Calculated properties

We ran ωB97X-D3(BJ) on the gas-phase ligand exchange BCl3 + AlH3 → BHCl2 + AlH2Cl and found that its length of the first reactant's boron–chlorine bond undergoing reaction is 1.74 Å, its MBO of the reacting B–Cl bond in reactant 1 is 1.33, its Hirshfeld stockholder charge of the first reactant's boron atom is 0.16 e, its bond distance d(Al–H) (reactant 2, reacting bond) is 1.59 Å, its MBO(Al–H) for the reacting bond in the second reactant is 0.95 and its Hirshfeld charge of the aluminum atom in the second reactant is 0.49 e.
When the gas-phase dissociative ionization e⁻ + HfF4(NHMe2) → HfF3(NHMe2) + F⁺ + 2 e⁻ is calculated with ωB97M-V//ωB97X-D3(BJ) (remark: not checked against measurements), the minimum energy thermochemically required for the reaction at 0 K is 24.49 eV.